Calculated properties

Formula  System  Method  Remark  Result
amorphous SiO2 with 4.1 Si-CH3 per nm²  O atom (in C3H6O2; bonded to H and C; donating an H bond to O) of reacted EtCOOH (turned into C4H9O2 (with CH3 from the slab, on Si)), coverage 0.69 per nm²  r²SCAN on r²SCAN+rVV10 geometries  one small patch, and a learned potential made the glass; other products may be lower  ground-state Bader charge of O -1.19 e; final-state Bader charge of O, including the core-hole charge -0.89 e; change in adsorbate Bader electron population from the ground state to the core-hole state (overestimates electron transfer) 0.25
InGaZnO4 (amorphous, low density, 5.53 g/cm³)  O atom (bonded to 1 In and 2 Ga; 3.46 Å from the defect) at an O vacancy (charge 0; the missing O was bonded to 1 Ga and 2 Zn; nearest metals Ga at 1.4 Å, Zn at 1.8 Å, Ga at 2.9 Å, Zn at 3.1 Å and Ga at 3.8 Å)  r2SCAN  not checked against measurements; a learned potential made the glass; with the core hole its sign may differ  O 1s binding energy shift in the initial-state approximation, relative to the O mean in the pristine film 0.14 eV; O 1s binding energy shift in the initial-state approximation, relative to the same atom without the defect -0.16 eV